DFT results

When MoSn3S6Se2 (space group Pm) is calculated with rev-vdW-DF2, the volume is 23.0 Å³ per atom.
We ran rVV10 on ZrSPo (space group Pnma) (+3% uniaxial strain parallel to [100]) and found that its volume is 29.3 Å³ per atom.